DFT results

* Fe2CuNi in P4/mmm, tetragonal: EAM (force field) shear modulus (VRH average) 45.28 GPa, Young's modulus (Voigt–Reuss–Hill average) 121.9 GPa, second-order elastic constant C11 230.2 GPa, second-order elastic constant C12 43.99 GPa, second-order elastic constant C13 121.9 GPa, second-order elastic constant C33 153.7 GPa
* BaSrZr2O6 in P4/mmm, tetragonal, 1/1 superlattice: DFT-PBE ρ 5.634 g/cc, average nearest-neighbor distance 2.273 Å, a 5.943 Å, lattice constant c 4.200 Å, average bond length from Ba to its 12 closest atoms 2.983 Å, average bond length from Sr to its 12 closest atoms 2.960 Å
* Ba3SrBi2 in Immm, orthorhombic: DFT-PBE average DOS within approximately ±0.4 eV of the Fermi level 0.522 states/eV per atom
* PtNiSi in F-43m: rSCAN volume 13.9 Å^3/atom
* TaNb3BiAsP2 in Pm, monoclinic, 2/2 superlattice: DFT-PBE calculated VBM–CBM gap 0.00 eV
* Sc2O3 in P-3m1, trigonal: DFT-PBE calculated VBM–CBM gap 3.42 eV; vs lab value: Sc2O3 (cubic, Ia-3): band gap 6.0 eV
* Mn3Cu3Sn2 in P-3m1, 2 + 2 superlattice: MACE-MPA-0 (machine-learned potential) shear modulus (VRH average) 37.20 GPa, Young's modulus (Voigt–Reuss–Hill average) 84.88 GPa
* ZrS2, 2D slab, 180°-twisted bilayer, S-on-S stacking: DFT-HSE06 calculated smallest direct gap 2.489 eV
* FeCoSb2PS in Pm, 1 + 1 superlattice: PET-OMat-S (machine-learned potential) bulk modulus B 110 GPa
* Li4Ag2BiSb in P-4m2, tetragonal, 3/3 superlattice: PET-OMAD-S (machine-learned potential) E_f -0.42 eV per atom
* PdPtAu2 in P-6m2, hexagonal, 4/4 superlattice: DFT-PBEsol E_f 0.01 eV per atom
* CsVBr3 in P63/mmc, hexagonal: PBEsol0 (remark: not the ground state) calculated VBM–CBM gap 3.96 eV
* SnSeTe, 2D slab, double layer, interlayer rotation 180°, Te at the Sn top site: DFT-PBE average DOS within approximately ±0.2 eV of the Fermi level 0.312 states/eV per atom
* Tl2O, 2D slab: SCAN calculated VBM–CBM gap 1.12 eV
* MoWSe2Te2 in P-6m2, hexagonal, 1/1 superlattice: HSE06@PBE calculated VBM–CBM gap 1.09 eV
* Li2TaNbO6 in R3, rhombohedral: DFT-PBEsol (remark: doubtful) electron effective mass 1.39 m_e
* diamond-cubic Ge in Fd-3m, cubic: AM05 average DOS within approximately ±0.4 eV of the Fermi level 0.037 states/eV per atom
* BiSbSe3, 2D slab, bilayer, 180° twist, Se above subsurface Se: r²SCAN+D3(BJ) calculated VBM–CBM gap 0.69 eV
* MoSSe, 2D slab, 2L, parallel, top-layer Se over bottom-layer S: DFT-HSE06 calculated smallest direct gap 1.494 eV
* alpha-Ti: DFT-PBEsol a 2.896 Å, lattice constant c 4.582 Å, ρ 4.778 g/cc, average nearest-neighbor distance 2.836 Å, average bond length from Ti to its 12 closest atoms 2.866 Å; vs lab value: a = 2.95, c = 4.65 Å (α (hcp)), density 4.54 g/cm³ (α (hcp), 293 K)
* Cr2Se2Te, 2D slab, bilayer, parallel stacking, Te above subsurface Se: LDA+U (remark: doubtful) work function φ 5.88 eV
* ZnHgS2 in P3m1, trigonal: DFT-PBEsol electron effective mass 0.07 m_e
* A15 Nb3Ge in Pm-3n, cubic: DFT-PBEsol E_f -0.34 eV per atom
* Sc2V2AlGaAs2 in Pm, monoclinic, 1/1 superlattice: DFT (LDA) calculated VBM–CBM gap 0.00 eV